compound	case	theory	remark	k<sub>t</sub>^2 [%]
AlN (wurtzite), Mg content 16.7% and Ti content 16.7% of cation sites	(0001) film at +1% biaxial strain, one quasi-random Al32Mg8Ti8N48 cell	r²SCAN	the same calculation in r2SCAN+rVV10 missed its lab check	15.6
wurtzite GaN containing 4.17 at.% gadolinium relative to total cations	stress-free, one quasi-random Ga46Gd2N48 cell	r²SCAN	not checked against measurements	1.8
wurtzite GaN containing 8.33 at.% lanthanum relative to total cations	(0001) film at +2% biaxial strain, one quasi-random Ga44La4N48 cell	GGA-PBEsol	not checked against measurements	3.8
wurtzite AlN containing 16.7 at.% lutetium relative to total cations	(0001) film at +3% biaxial strain, one quasi-random Al40Lu8N48 cell	r²SCAN	the same calculation in r2SCAN+rVV10 missed its lab check	20.5